Relaxed structures from a DFT study of Ga on Al's site at the Sb core of the 90° Shockley partial in AlSb (F-43m)

They can include metastable forms and reference structures, such as a clean host or a free molecule. Learned potentials proposed many of the starting structures, and made any amorphous part.

The defect in the dipole's cell (Al287GaSb288), relaxed in r2SCAN:
576
Lattice="21.3824 -21.4636 0.0156 23.9224 21.4636 -0.0279 0 0 17.4789" pbc="T T T"
Sb 22.247 -18.337 0.013
Al 24.747 -17.434 0.015
Sb 24.636 -14.757 0.01
Sb 17.07 -14.744 0.012
Al 19.601 -13.849 0.014
Sb 11.959 -11.171 0.024
Sb 19.564 -11.168 0.011
Al 22.092 -10.279 0.008
Sb 22.128 -7.6 0.009
Sb 29.623 -7.617 0.001
Al 32.134 -6.755 0.023
Al 9.372 -6.665 0.019
Al 17.096 -6.689 0.002
Al 24.652 -6.701 0.005
Sb 32.195 -4.077 0.023
Sb 39.471 -4.13 -0.006
Sb 9.278 -3.987 0.02
Sb 24.783 -4.02 0.004
Al 4.174 -3.118 0.015
Al 19.794 -3.126 0.001
Al 27.31 -3.114 -0.004
Sb 20.168 -0.465 -0.003
Al 1.23 0.454 0.026
Sb 23.029 3.126 -0.001
Sb 38.586 3.084 0.017
Sb 15.637 3.261 -0.007
Al 25.565 4.04 -0.001
Al 41.11 4.04 -0.007
Al 18.129 4.08 0.003
Sb 18.204 6.735 0.008
Sb 25.689 6.715 0.002
Sb 33.328 6.655 0.037
Al 20.704 7.615 0.001
Al 28.224 7.604 0.008
Al 35.872 7.583 0.004
Sb 13.214 10.25 -0.014
Sb 20.727 10.282 0.007
Sb 28.266 10.284 0.003
Al 15.718 11.115 0.029
Al 23.23 11.187 -0.003
Al 30.799 11.18 0.017
Sb 23.189 13.863 -0.006
Sb 30.772 13.865 -0.001
Al 18.181 14.671 -0.005
Al 25.699 14.762 -0.008
Sb 25.582 17.438 -0.018
Al 20.542 18.314 -0.013
Sb 3.781 -0.452 0.094
Al 8.662 0.431 0.063
Al 33.303 3.951 0.092
Sb 15.692 13.775 0.074
Al 34.716 -3.28 0.215
Al 15.099 0.673 0.319
Sb 35.253 -0.672 0.739
Al 12.734 0.661 1.402
Sb 37.898 -0.683 1.936
Sb 13.325 -3.889 2.019
Al 13.264 -6.594 2.118
Sb 31.344 -0.501 2.13
Al 26.473 0.467 2.108
Sb 11.942 3.17 2.057
Al 7.068 4.077 2.141
Al 14.386 4.148 2.15
Al 9.477 7.631 2.12
Sb 18.487 -18.32 2.195
Al 21.002 -17.418 2.199
Sb 20.874 -14.746 2.195
Sb 28.367 -14.725 2.17
Al 15.756 -13.885 2.198
Al 23.388 -13.855 2.192
Sb 15.751 -11.183 2.19
Sb 23.345 -11.18 2.189
Sb 30.83 -11.179 2.167
Al 33.349 -10.361 2.183
Al 18.293 -10.278 2.197
Al 25.854 -10.277 2.19
Al 10.696 -10.228 2.213
Sb 33.34 -7.711 2.188
Sb 18.334 -7.589 2.203
Sb 25.883 -7.605 2.188
Sb 10.709 -7.515 2.201
Al 20.878 -6.702 2.195
Al 28.395 -6.723 2.182
Sb 5.493 -3.993 2.208
Sb 21.013 -4.021 2.2
Sb 28.495 -4.045 2.181
Ga 38.26 -3.314 2.192
Al 31.005 -3.177 2.202
Al 15.971 -3.066 2.16
Al 23.557 -3.112 2.185
Al 8.02 -3.039 2.244
Sb 23.913 -0.445 2.167
Al 19.046 0.444 2.218
Al 42.792 0.478 2.154
Sb 4.608 3.116 2.183
Sb 19.298 3.118 2.189
Sb 26.838 3.131 2.172
Al 37.182 3.897 2.197
Al 21.807 4.027 2.189
Al 29.416 4.003 2.182
Sb 37.134 6.617 2.181
Sb 21.928 6.702 2.187
Sb 29.506 6.692 2.186
Sb 14.453 6.79 2.185
Al 16.965 7.604 2.193
Al 24.44 7.615 2.187
Al 32.061 7.568 2.232
Sb 16.975 10.26 2.209
Sb 24.483 10.294 2.186
Sb 32.092 10.276 2.202
Al 19.47 11.158 2.192
Al 27.004 11.196 2.186
Sb 19.43 13.826 2.191
Sb 26.979 13.877 2.181
Al 21.92 14.74 2.18
Al 29.505 14.789 2.186
Sb 21.8 17.414 2.168
Al 24.289 18.33 2.165
Sb 23.928 21.002 2.172
Al 35.837 -6.862 2.301
Sb 16.552 -0.447 2.256
Al 5.105 0.46 2.253
Sb 34.535 3.038 2.326
Sb 35.805 -4.209 2.423
Sb 7.706 -0.367 2.413
Al 33.792 0.456 2.659
Sb 12.774 -0.404 3.935
Al 38.902 0.451 4.236
Sb 14.508 -7.517 4.34
Al 12.167 -3 4.264
Sb 27.592 -0.454 4.332
Sb 41.488 -0.46 4.276
Al 30.097 0.463 4.259
Sb 15.555 3.111 4.314
Al 41.105 4.031 4.344
Al 10.74 4.117 4.266
Sb 10.722 6.774 4.293
Al 20.543 18.336 4.342
Sb 22.256 -18.333 4.382
Al 24.757 -17.432 4.385
Sb 17.068 -14.755 4.377
Sb 24.631 -14.761 4.377
Al 19.6 -13.858 4.378
Al 27.131 -13.866 4.371
Sb 11.961 -11.182 4.389
Sb 19.567 -11.179 4.375
Sb 27.078 -11.199 4.37
Al 22.094 -10.287 4.374
Al 29.582 -10.328 4.357
Al 14.489 -10.227 4.366
Sb 29.576 -7.673 4.366
Sb 22.132 -7.609 4.372
Al 32.096 -6.894 4.373
Al 17.073 -6.656 4.385
Al 24.652 -6.703 4.37
Al 9.454 -6.539 4.391
Sb 32.098 -4.258 4.36
Sb 39.479 -4.1 4.396
Sb 17.171 -3.968 4.394
Sb 24.779 -4.027 4.365
Sb 9.483 -3.808 4.394
Al 4.146 -3.13 4.381
Al 19.762 -3.106 4.381
Al 27.3 -3.127 4.361
Sb 3.777 -0.46 4.376
Al 15.274 0.424 4.412
Al 1.252 0.463 4.356
Al 22.712 0.457 4.39
Sb 23.045 3.125 4.369
Sb 30.666 3.096 4.394
Sb 38.561 3.112 4.361
Sb 8.244 3.256 4.358
Al 18.056 4.006 4.366
Al 25.581 4.036 4.36
Sb 33.323 6.643 4.443
Sb 18.17 6.68 4.376
Sb 25.705 6.718 4.365
Al 13.216 7.64 4.366
Al 20.675 7.582 4.37
Al 28.24 7.618 4.366
Al 35.873 7.569 4.374
Sb 13.208 10.289 4.373
Sb 20.712 10.254 4.371
Sb 28.292 10.308 4.366
Al 15.728 11.104 4.402
Al 23.215 11.171 4.37
Al 30.829 11.227 4.376
Sb 15.712 13.753 4.447
Sb 23.177 13.847 4.365
Sb 30.839 13.933 4.364
Al 18.182 14.693 4.382
Al 25.686 14.749 4.362
Sb 25.562 17.423 4.352
Sb 20.156 -0.445 4.453
Al 33.29 3.937 4.511
Al 34.52 -3.302 4.601
Al 8.825 0.666 4.697
Sb 34.009 -0.682 5.144
Al 11.185 0.653 5.781
Sb 31.352 -0.671 6.311
Sb 11.914 3.166 6.434
Sb 30.832 -11.184 6.542
Sb 15.771 -11.15 6.546
Al 13.259 -6.595 6.546
Sb 13.314 -3.888 6.539
Al 30.96 -3.303 6.534
Sb 37.898 -0.51 6.474
Al 26.459 0.483 6.54
Al 42.775 0.462 6.466
Al 14.407 4.036 6.511
Al 21.794 4.014 6.549
Sb 14.437 6.704 6.532
Al 9.483 7.62 6.495
Al 24.438 7.601 6.55
Sb 26.967 13.858 6.545
Al 21.92 14.747 6.547
Al 29.491 14.761 6.543
Sb 21.799 17.425 6.532
Al 24.292 18.339 6.535
Sb 23.953 21.016 6.51
Sb 18.462 -18.332 6.56
Al 20.985 -17.432 6.566
Sb 20.862 -14.756 6.566
Sb 28.364 -14.719 6.572
Al 23.379 -13.867 6.564
Al 15.799 -13.838 6.562
Sb 23.334 -11.191 6.562
Al 18.311 -10.267 6.558
Al 25.843 -10.293 6.553
Al 33.34 -10.332 6.574
Al 10.697 -10.233 6.574
Sb 33.333 -7.681 6.584
Sb 18.35 -7.588 6.553
Sb 25.863 -7.623 6.557
Sb 10.709 -7.521 6.571
Al 35.839 -6.852 6.64
Al 28.376 -6.761 6.554
Al 20.891 -6.703 6.556
Sb 28.446 -4.095 6.553
Sb 5.467 -4.027 6.557
Sb 21.026 -4.027 6.551
Al 38.218 -3.191 6.563
Al 7.981 -3.063 6.559
Al 23.569 -3.118 6.553
Al 15.928 -3.035 6.602
Sb 23.937 -0.454 6.564
Al 4.891 0.45 6.604
Al 18.833 0.451 6.622
Sb 4.602 3.127 6.559
Sb 19.272 3.109 6.555
Sb 26.82 3.145 6.555
Al 29.381 4.035 6.553
Al 37.279 4.02 6.582
Al 7.072 4.084 6.57
Sb 21.921 6.693 6.554
Sb 29.494 6.716 6.56
Sb 37.193 6.704 6.558
Al 16.942 7.576 6.562
Al 32.044 7.6 6.599
Sb 16.966 10.239 6.585
Sb 24.479 10.28 6.552
Sb 32.086 10.297 6.569
Al 19.467 11.135 6.556
Al 27.001 11.178 6.551
Sb 19.438 13.802 6.553
Sb 35.806 -4.199 6.718
Sb 7.378 -0.444 6.655
Sb 34.74 3.09 6.702
Sb 16.222 -0.364 6.771
Al 35.47 0.504 7.024
Sb 11.152 -0.431 8.295
Al 11.796 -3.028 8.625
Al 39.151 0.448 8.606
Al 30.358 0.458 8.614
Al 10.751 4.101 8.632
Sb 24.635 -14.757 8.749
Al 27.124 -13.819 8.743
Sb 19.564 -11.168 8.75
Sb 27.091 -11.155 8.741
Al 14.499 -10.258 8.737
Al 22.092 -10.279 8.747
Al 29.604 -10.286 8.726
Sb 14.541 -7.566 8.708
Sb 22.128 -7.599 8.748
Sb 29.622 -7.618 8.74
Al 17.097 -6.689 8.741
Al 24.652 -6.701 8.744
Sb 39.474 -4.13 8.722
Sb 17.228 -4.013 8.736
Sb 24.784 -4.02 8.743
Al 19.794 -3.125 8.741
Al 27.311 -3.114 8.734
Sb 20.168 -0.464 8.737
Sb 27.766 -0.453 8.661
Sb 41.654 -0.468 8.686
Al 22.694 0.461 8.724
Sb 8.307 3.12 8.723
Sb 23.029 3.126 8.738
Sb 30.698 3.116 8.711
Sb 15.637 3.261 8.732
Al 25.565 4.04 8.738
Al 41.112 4.042 8.732
Al 18.129 4.08 8.742
Sb 18.204 6.736 8.747
Sb 25.689 6.715 8.741
Sb 10.715 6.754 8.677
Al 13.221 7.598 8.716
Al 20.704 7.616 8.74
Al 28.224 7.604 8.748
Al 35.872 7.583 8.743
Sb 13.214 10.25 8.726
Sb 20.727 10.284 8.745
Sb 28.266 10.284 8.743
Al 23.229 11.188 8.737
Sb 23.188 13.864 8.733
Sb 30.772 13.865 8.738
Al 18.183 14.671 8.731
Al 25.698 14.762 8.731
Sb 25.58 17.438 8.721
Al 20.545 18.314 8.722
Sb 22.247 -18.338 8.753
Al 24.747 -17.434 8.755
Sb 17.071 -14.743 8.752
Al 19.602 -13.848 8.753
Sb 11.959 -11.171 8.763
Al 32.133 -6.756 8.762
Al 9.372 -6.665 8.758
Sb 32.194 -4.078 8.761
Sb 9.278 -3.987 8.759
Al 4.173 -3.118 8.754
Sb 3.78 -0.452 8.834
Al 8.662 0.431 8.803
Al 1.229 0.454 8.765
Sb 38.587 3.09 8.754
Al 33.303 3.952 8.831
Sb 33.328 6.655 8.777
Al 15.718 11.117 8.768
Al 30.799 11.18 8.756
Sb 15.692 13.777 8.814
Al 34.714 -3.28 8.955
Al 15.099 0.673 9.058
Sb 35.247 -0.669 9.476
Al 12.734 0.661 10.141
Sb 37.892 -0.665 10.674
Sb 13.325 -3.889 10.759
Al 26.473 0.467 10.847
Sb 11.942 3.17 10.797
Sb 18.487 -18.32 10.934
Al 21.002 -17.419 10.938
Sb 20.873 -14.746 10.934
Sb 28.366 -14.726 10.91
Al 15.756 -13.884 10.937
Al 23.388 -13.855 10.932
Sb 15.751 -11.182 10.93
Sb 23.345 -11.18 10.928
Sb 30.829 -11.181 10.907
Al 33.348 -10.363 10.922
Al 18.293 -10.277 10.937
Al 25.854 -10.278 10.929
Sb 33.337 -7.714 10.928
Sb 18.334 -7.588 10.942
Sb 25.882 -7.605 10.927
Sb 10.71 -7.515 10.94
Al 20.878 -6.702 10.934
Al 28.394 -6.723 10.921
Al 13.264 -6.594 10.857
Sb 5.492 -3.993 10.947
Sb 21.013 -4.021 10.939
Sb 28.494 -4.045 10.919
Al 38.259 -3.308 10.931
Al 31.004 -3.178 10.941
Al 15.971 -3.066 10.9
Al 23.557 -3.112 10.924
Sb 31.344 -0.501 10.87
Sb 23.913 -0.445 10.907
Al 42.792 0.477 10.893
Sb 4.607 3.116 10.922
Sb 19.298 3.118 10.929
Sb 26.838 3.131 10.911
Al 37.183 3.899 10.936
Al 21.806 4.028 10.928
Al 29.416 4.003 10.921
Al 7.068 4.076 10.88
Al 14.386 4.148 10.889
Sb 37.135 6.618 10.92
Sb 21.927 6.703 10.927
Sb 29.506 6.692 10.925
Sb 14.453 6.79 10.925
Al 9.476 7.63 10.86
Al 16.965 7.605 10.933
Al 24.44 7.616 10.927
Sb 16.974 10.261 10.949
Sb 24.483 10.294 10.925
Sb 32.092 10.276 10.941
Al 19.47 11.159 10.931
Al 27.004 11.196 10.926
Sb 19.429 13.828 10.93
Sb 26.979 13.878 10.92
Al 21.92 14.741 10.92
Al 29.504 14.788 10.926
Sb 21.799 17.414 10.908
Al 24.287 18.33 10.904
Sb 23.928 21.002 10.911
Al 10.696 -10.228 10.952
Al 35.83 -6.862 11.041
Al 8.02 -3.04 10.983
Sb 16.552 -0.447 10.995
Al 19.046 0.444 10.957
Al 5.104 0.46 10.992
Al 32.061 7.568 10.971
Sb 34.536 3.039 11.066
Sb 35.794 -4.209 11.167
Sb 7.706 -0.367 11.152
Al 33.791 0.458 11.4
Sb 12.774 -0.404 12.674
Al 12.167 -3 13.004
Sb 41.489 -0.461 13.016
Al 30.097 0.463 12.998
Al 38.904 0.457 12.977
Al 10.74 4.117 13.006
Sb 10.722 6.773 13.033
Sb 22.255 -18.333 13.122
Al 24.757 -17.432 13.124
Sb 17.069 -14.754 13.116
Sb 24.63 -14.762 13.117
Al 19.6 -13.858 13.118
Al 27.13 -13.866 13.11
Sb 11.961 -11.182 13.129
Sb 19.567 -11.179 13.115
Sb 27.078 -11.2 13.11
Al 22.094 -10.287 13.113
Al 29.581 -10.329 13.097
Al 14.489 -10.227 13.105
Sb 29.574 -7.674 13.106
Sb 22.132 -7.609 13.112
Sb 14.508 -7.517 13.079
Al 32.094 -6.895 13.113
Al 17.073 -6.656 13.124
Al 24.651 -6.703 13.11
Al 9.454 -6.539 13.13
Sb 32.09 -4.259 13.103
Sb 39.482 -4.103 13.148
Sb 17.171 -3.968 13.134
Sb 24.779 -4.027 13.105
Sb 9.483 -3.808 13.133
Al 4.145 -3.131 13.121
Al 19.762 -3.106 13.121
Al 27.3 -3.127 13.101
Sb 3.777 -0.46 13.115
Sb 27.592 -0.454 13.071
Al 1.252 0.463 13.095
Al 22.712 0.457 13.129
Sb 15.554 3.111 13.053
Sb 23.045 3.125 13.108
Sb 30.666 3.096 13.133
Sb 38.562 3.116 13.102
Sb 8.244 3.256 13.097
Al 18.056 4.006 13.105
Al 25.581 4.036 13.099
Al 41.107 4.032 13.084
Sb 18.17 6.681 13.116
Sb 25.705 6.718 13.104
Al 13.216 7.64 13.105
Al 20.675 7.583 13.11
Al 28.24 7.618 13.106
Al 35.873 7.569 13.114
Sb 13.208 10.288 13.113
Sb 20.711 10.256 13.111
Sb 28.292 10.308 13.105
Al 15.727 11.105 13.142
Al 23.214 11.171 13.11
Al 30.829 11.228 13.116
Sb 23.177 13.848 13.105
Sb 30.839 13.933 13.104
Al 18.184 14.691 13.126
Al 25.685 14.749 13.102
Sb 25.56 17.423 13.092
Al 20.545 18.335 13.086
Sb 20.156 -0.445 13.193
Al 15.274 0.425 13.152
Sb 33.323 6.643 13.183
Sb 15.712 13.754 13.185
Al 34.51 -3.305 13.345
Al 33.29 3.937 13.251
Al 8.825 0.666 13.436
Sb 34.009 -0.683 13.884
Al 11.185 0.653 14.52
Sb 31.351 -0.671 15.051
Sb 37.899 -0.511 15.213
Al 42.776 0.462 15.206
Sb 11.914 3.166 15.173
Al 9.483 7.62 15.234
Sb 23.953 21.016 15.25
Sb 18.462 -18.333 15.3
Al 20.985 -17.432 15.306
Sb 20.862 -14.756 15.306
Sb 28.364 -14.719 15.311
Al 23.379 -13.867 15.304
Al 15.799 -13.838 15.301
Sb 15.771 -11.15 15.286
Sb 23.334 -11.191 15.302
Sb 30.832 -11.184 15.281
Al 18.311 -10.268 15.298
Al 25.843 -10.293 15.293
Al 33.34 -10.333 15.314
Al 10.697 -10.233 15.313
Sb 33.332 -7.682 15.324
Sb 18.35 -7.588 15.292
Sb 25.863 -7.624 15.297
Sb 10.708 -7.521 15.311
Al 28.375 -6.761 15.294
Al 20.891 -6.703 15.296
Al 13.259 -6.595 15.286
Sb 28.444 -4.096 15.294
Sb 5.467 -4.027 15.296
Sb 21.026 -4.028 15.291
Sb 13.315 -3.888 15.278
Al 30.957 -3.302 15.277
Al 38.218 -3.193 15.311
Al 7.981 -3.063 15.298
Al 23.568 -3.118 15.293
Al 15.928 -3.035 15.341
Sb 23.937 -0.454 15.303
Al 4.891 0.45 15.343
Al 26.458 0.483 15.279
Sb 4.602 3.126 15.298
Sb 19.272 3.109 15.294
Sb 26.82 3.145 15.294
Al 14.407 4.036 15.25
Al 21.794 4.014 15.288
Al 29.381 4.035 15.292
Al 37.279 4.019 15.324
Al 7.072 4.084 15.31
Sb 14.437 6.704 15.271
Sb 21.921 6.693 15.293
Sb 29.494 6.716 15.3
Sb 37.193 6.704 15.298
Al 16.942 7.576 15.301
Al 24.438 7.601 15.289
Al 32.044 7.6 15.338
Sb 16.966 10.239 15.324
Sb 24.479 10.28 15.291
Sb 32.086 10.297 15.308
Al 19.467 11.135 15.297
Al 27 11.178 15.29
Sb 19.439 13.802 15.296
Sb 26.967 13.858 15.284
Al 21.921 14.747 15.288
Al 29.491 14.761 15.283
Sb 21.799 17.425 15.276
Al 24.292 18.339 15.276
Al 35.839 -6.853 15.379
Sb 7.378 -0.444 15.394
Al 18.833 0.451 15.361
Sb 34.74 3.088 15.442
Sb 35.805 -4.201 15.457
Sb 16.222 -0.364 15.51
Al 35.471 0.501 15.766
Sb 11.152 -0.431 17.034
Al 39.151 0.441 17.347
Sb 14.541 -7.566 17.448
Al 11.796 -3.028 17.365
Sb 27.765 -0.453 17.401
Sb 41.655 -0.468 17.427
Al 30.357 0.458 17.354
Al 10.751 4.101 17.371
Sb 10.715 6.754 17.417
Al 27.124 -13.819 17.482
Sb 27.092 -11.155 17.481
Al 14.499 -10.259 17.476
Al 29.605 -10.286 17.466
Sb 17.228 -4.013 17.475
Al 22.694 0.46 17.463
Sb 8.307 3.12 17.463
Sb 30.698 3.116 17.451
Al 13.221 7.598 17.455
